r2SCAN meta-GGA predicts that Vac_Ca⁰ in Ca2Zn2In (space group P4/mbm) (30-atom cell) has an average outward displacement of the defect's nearest neighbors of -0.276 Å and a displacement d_max of the most displaced host atom of 0.308 Å.

r2SCAN meta-GGA predicts that Vac_Ge⁰ (site 3 of 3) in SrGe2O5 (space group P-1) (48-atom cell) has an average outward displacement of the defect's nearest neighbors of 0.016 Å and a displacement d_max of the most displaced host atom of 0.776 Å.

r2SCAN meta-GGA predicts that Sn_Pt⁰ (site 4 of 4) in Pt9ZnSn2 (space group P4/mmm) (24-atom cell) has an average outward displacement of the defect's nearest neighbors of 0.038 Å and a displacement d_max of the most displaced host atom of 0.235 Å.

r2SCAN meta-GGA gives Sc_Ge⁰ in Sc5Ge2Te2 (space group Cmce) (36-atom cell) an average outward displacement of the defect's nearest neighbors of 0.056 Å and a displacement d_max of the most displaced host atom of 0.177 Å.

r2SCAN meta-GGA predicts that Vac_O⁰ in La2FeZnO6 (space group R-3) (40-atom cell) has an average outward displacement of the defect's nearest neighbors of 0.065 Å and a displacement d_max of the most displaced host atom of 0.636 Å.

r2SCAN meta-GGA predicts that Vac_Ga⁰ in LaGa3 (space group P63/mmc) (24-atom cell) has an average outward displacement of the defect's nearest neighbors of -0.055 Å and a displacement d_max of the most displaced host atom of 0.071 Å.

r2SCAN meta-GGA gives a neutral In vacancy in Sr2In (space group I4/mmm) (27-atom cell) an average outward displacement of the defect's nearest neighbors of 0.011 Å and a displacement d_max of the most displaced host atom of 0.061 Å.

HSE06 hybrid DFT gives Vac_Br⁰ in Cs2PtCl2Br2 (space group Pmm2) (28-atom cell) an average outward displacement of the defect's nearest neighbors of 0.124 Å and a displacement d_max of the most displaced host atom of 0.276 Å.

r2SCAN meta-GGA gives Ir_Cu⁰ in IrCu2Al3 (space group P4/mmm) (24-atom cell) an average outward displacement of the defect's nearest neighbors of 0.007 Å and a displacement d_max of the most displaced host atom of 0.052 Å.

r2SCAN meta-GGA gives a neutral Zn-on-Ni antisite (4-fold site) in Y2Ni3ZnGa4 (space group P-4m2) (30-atom cell) an average outward displacement of the defect's nearest neighbors of 0.107 Å and a displacement d_max of the most displaced host atom of 0.109 Å.

rVV10 predicts that Vac_Sn⁰ (site 3 of 3) in Sn3PtS5Te3 (space group Cm) (24-atom cell) has an average outward displacement of the defect's nearest neighbors of -0.385 Å and a displacement d_max of the most displaced host atom of 2.345 Å.

r2SCAN meta-GGA predicts that a neutral Cd vacancy (site 3 of 5) in Cd5Hg2ZnS8 (space group Cm) (48-atom cell) has an average outward displacement of the defect's nearest neighbors of -0.166 Å and a displacement d_max of the most displaced host atom of 0.182 Å.

r2SCAN meta-GGA gives Vac_Y⁰ in Y2CoZn (space group Fm-3m) (32-atom cell) an average outward displacement of the defect's nearest neighbors of 0.132 Å and a displacement d_max of the most displaced host atom of 0.186 Å.

DFT (PBEsol) predicts that a neutral Ge vacancy (next to 2 Ge and 2 Si) in GeSi2 (space group P21/m) (48-atom cell) has an average outward displacement of the defect's nearest neighbors of -0.382 Å and a displacement d_max of the most displaced host atom of 0.465 Å.

r2SCAN meta-GGA predicts that Vac_Co⁰ (site 2 of 3) in Co5PdNi6 (space group Cmmm) (36-atom cell) has an average outward displacement of the defect's nearest neighbors of -0.014 Å and a displacement d_max of the most displaced host atom of 0.048 Å.

DFT (PBEsol) gives Vac_Mn⁰ in Mo4MnB2Si (space group Fmmm) (32-atom cell) (remark: not the ground state) an average outward displacement of the defect's nearest neighbors of -0.002 Å and a displacement d_max of the most displaced host atom of 0.024 Å.

r2SCAN meta-GGA predicts that a neutral Mo vacancy (site 1 of 3) in Mo7Ag (space group P4/mmm) (32-atom cell) (remark: doubtful: a label or description may not fit the structure that was computed) has an average outward displacement of the defect's nearest neighbors of -0.036 Å.

r2SCAN meta-GGA predicts that B_Ga⁰ in GaBNP (space group P3m1) (36-atom cell) has an average outward displacement of the defect's nearest neighbors of -0.263 Å and a displacement d_max of the most displaced host atom of 0.265 Å.

r²SCAN+rVV10 gives Vac_Nb⁰ (site 1 of 2) in Nb2WSe2Te4 (space group P3m1) (36-atom cell) an average outward displacement of the defect's nearest neighbors of 0.013 Å and a displacement d_max of the most displaced host atom of 0.104 Å.

r2SCAN meta-GGA gives a neutral Ni vacancy in Ru2NiCuAl2 (space group P4mm) (24-atom cell) an average outward displacement of the defect's nearest neighbors of -0.033 Å and a displacement d_max of the most displaced host atom of 0.135 Å.

r2SCAN meta-GGA gives Vac_Y⁰ (3-fold site) in Y5Pd2Ag (space group Fmmm) (32-atom cell) an average outward displacement of the defect's nearest neighbors of 0.093 Å and a displacement d_max of the most displaced host atom of 0.635 Å.

r2SCAN meta-GGA predicts that Vac_Al⁰ (site 1 of 2) in MgAl2Se4 (space group I-4) (35-atom cell) has an average outward displacement of the defect's nearest neighbors of -0.281 Å and a displacement d_max of the most displaced host atom of 1.133 Å.

r2SCAN meta-GGA predicts that Si_Ir⁰ in IrRhZnSi (space group F-43m) (64-atom cell) has an average outward displacement of the defect's nearest neighbors of 0.022 Å and a displacement d_max of the most displaced host atom of 0.100 Å.

r2SCAN meta-GGA predicts that Vac_Ni⁰ (next to 2 Au and 6 Sn) in InAuNiSn (space group P3m1) (36-atom cell) has an average outward displacement of the defect's nearest neighbors of -0.033 Å and a displacement d_max of the most displaced host atom of 0.061 Å.

r2SCAN meta-GGA predicts that Nb_Ba⁰ (site 1 of 2) in Ba3NbTi2O9 (space group P-3m1) (30-atom cell) has an average outward displacement of the defect's nearest neighbors of -0.018 Å and a displacement d_max of the most displaced host atom of 0.620 Å.

r2SCAN meta-GGA gives Vac_Sn⁰ in CdSn2Te3 (space group I4/mmm) (30-atom cell) an average outward displacement of the defect's nearest neighbors of 0.047 Å and a displacement d_max of the most displaced host atom of 0.193 Å.

r2SCAN meta-GGA gives Vac_Sb⁰ (site 4 of 4) in Ga7PAs2Sb4 (space group Imm2) (28-atom cell) an average outward displacement of the defect's nearest neighbors of -0.312 Å and a displacement d_max of the most displaced host atom of 1.204 Å.

DFT (PBEsol) gives Vac_O⁰ (site 7 of 9) in La5LuO9 (space group P3m1) (45-atom cell) an average outward displacement of the defect's nearest neighbors of 0.087 Å and a displacement d_max of the most displaced host atom of 0.231 Å.

r2SCAN meta-GGA predicts that Vac_Ti⁰ in Ta2WTiC4 (space group Cmmm) (32-atom cell) has an average outward displacement of the defect's nearest neighbors of 0.055 Å and a displacement d_max of the most displaced host atom of 0.122 Å.

r2SCAN meta-GGA gives S_Se⁰ in V5Se2S2 (space group C2/m) (27-atom cell) an average outward displacement of the defect's nearest neighbors of -0.038 Å and a displacement d_max of the most displaced host atom of 0.087 Å.

r2SCAN meta-GGA gives Vac_P⁰ in SrRuP (space group P4/nmm) (24-atom cell) an average outward displacement of the defect's nearest neighbors of 0.042 Å and a displacement d_max of the most displaced host atom of 0.073 Å.

DFT (PBEsol) predicts that Vac_O⁰ (site 1 of 4) in NaNpCO5 (space group Pmn21) (32-atom cell) has an average outward displacement of the defect's nearest neighbors of -0.209 Å and a displacement d_max of the most displaced host atom of 0.209 Å.